[DFT (LDA)] rocksaline WMgN2 (remark: doubtful: it includes the strain energy of another functional's geometry): heat of formation = -1.30 eV per atom
[DFT (PBEsol)] AgF2H [R-3m]: heat of formation = -1.27 eV per atom